DFT results

When In2Y6O (Fm-3m, No. 225) is calculated with r2SCAN, the G is 32.2 GPa, the modulus of elasticity is 83.0 GPa, the Poisson's ratio ν is 0.29, the calculated density is 5.67 g cm⁻³, the incompressibility K is 65.3 GPa and the universal anisotropic index is 0.46.
When Cu7Pd (Fm-3m, No. 225) is calculated with r2SCAN, the dNN(Cu–Cu) is 2.57 Å and the minimum palladium–copper bond distance d_min is 2.57 Å.